VGe2 [P6222]; r²SCAN; lattice constant a: 4.778 Å; lattice constant c: 6.563 Å; density: 7.534 g/cm³; mean distance to the nearest neighbour: 2.584 Å; mean distance from Ge to its 10 nearest neighbours: 2.689 Å [experiment: a = 4.806, c = 6.634 Å (C40 (CrSi2 type), metastable, synthesized at high pressure, X-ray powder diffraction)]
In2AlNAs2 [I-4m2], (100)-oriented surface, 5.9 Å thick film; r2SCAN+D3(BJ); electron affinity: 4.54 eV
Mg3YZn3 [P63/m], (0001)-oriented surface, 9.1 Å thick film; GGA-PBEsol (remark: doubtful); density of states within about 0.2 eV of the Fermi level: 0.719 states/eV per atom
rutile tin(IV) oxide [P42/mnm], Zn substituting for Sn, substituted fraction x = 1/8; LDA+U (remark: doubtful: a missing or small moment may come from starting with too little spin, or none); net spin moment of the cell: 0.000 μB; largest spin moment on one atom: 0.000 μB
CeCr2CSi2 [P4/mmm], neutral C self-interstitial, 24-atom supercell; GGA-PBEsol (remark: doubtful); density of states within about 0.4 eV of the Fermi level: 1.080 states/eV per atom
YCuC [P42/mmc]; optPBE-vdW; density of states within about 0.4 eV of the Fermi level: 0.359 states/eV per atom
WC-type niobium(III) nitride, Co substituting for Nb, substituted fraction x = 1/18; r²SCAN; density of states within about 0.4 eV of the Fermi level: 0.152 states/eV per atom
NiFe, thin (110)-oriented layer, slab thickness ca. 9 Å, Miller indices {100} in the underlying cubic lattice, Cu substitution at the outermost Fe positions; vdW-DF-cx; density of states within about 0.2 eV of the Fermi level: 0.758 states/eV per atom; spin polarisation near the Fermi level: -65.89 %; largest spin moment on one atom: 2.582 μB
ordered Mg4SnSe2.5S0.5Te2 [Pm]; GGA-PBEsol; onset of strong absorption (10 per μm): 1.860 eV; reflectance at 589 nm: 40.64 %; refractive index at 589 nm: 4.188; extinction coefficient at 589 nm: 1.143; refractive index at 193 nm: 1.571; extinction coefficient at 193 nm: 2.526
Ba3Cr2O8 [R-3m]; r2SCAN+rVV10 (remark: doubtful: the cells may differ in a second way, such as a distortion that only some of them made, so their differences needn't come from the stated change); density of states within about 0.4 eV of the Fermi level: 0.397 states/eV per atom
Pd3Au8 [C2/m], neutral Au self-interstitial, 33-atom supercell; r²SCAN; largest shift of a host atom: 1.740 Å
Ti2Ga5 [P4/mbm], (100)-oriented surface, 9.0 Å thick film; r²SCAN; mean distance to the nearest neighbour: 2.633 Å; distance between the film's outermost nuclei: 8.134 Å; shortest distance between two atoms: 2.459 Å
Ba2CuGa3Al4 [P-4m2], neutral vacant Ba site, vs. pure elements, 30 atoms/cell; r2SCAN+rVV10; formation energy: 3.58 eV
Nb3WMo8 [Immm]; HSEsol; density of states within about 0.4 eV of the Fermi level: 0.401 states/eV per atom
V5W4 [I4/mmm]; r²SCAN; volume: 14.4 Å³ per atom
Ni5Al [Cmmm], Sn substituting for Al, 1 in 6; GGA-PBEsol; density of states within about 0.4 eV of the Fermi level: 1.240 states/eV per atom; spin polarisation near the Fermi level: -23.49 %; net spin moment of the cell: 6.775 μB; largest spin moment on one atom: 0.270 μB
Ca2Mg3La [P4/mmm], (101)-oriented surface, 11.1 Å thick film; DFT-LDA; theoretical band gap: 0.00 eV
La4Pt3Ni [Pmm2]; r2SCAN+rVV10; density of states within about 0.4 eV of the Fermi level: 0.722 states/eV per atom
damiaoite (PtIn2); vdW-DF3-opt1; density of states within about 0.4 eV of the Fermi level: 0.390 states/eV per atom
CsNa2H3 [Immm], neutral vacant H site (4-fold site), vs. pure elements, 30 atoms/cell; GGA-PBEsol; formation energy: 0.97 eV
NbAlF5 [C2/m]; r²SCAN; lattice constant b: 6.818 Å; density: 3.929 g/cm³; mean distance to the nearest neighbour: 1.825 Å; mean distance from Nb to its 6 nearest neighbours: 2.254 Å
Sc5GeS5, thin (100)-oriented layer, slab thickness of about 11 Å, surface indexed in the ordered cell; r²SCAN; theoretical band gap: 0.00 eV
ordered Ga0.125Al0.875P [P3m1], neutral vacant P site (site 4 of 8), 64-atom supercell; HSE (remark: doubtful); theoretical widest gap near the Fermi level: 0.879 eV; net spin moment of the cell: 0.500 μB; largest spin moment on one atom: 0.039 μB
ordered Ga0.875Al0.125As [Cmm2], Ge substituting for As (site 1 of 4), substituted fraction x = 1/16; DFT-LDA (remark: doubtful: it includes the strain energy of another functional's geometry); substitution energy: 1.02 eV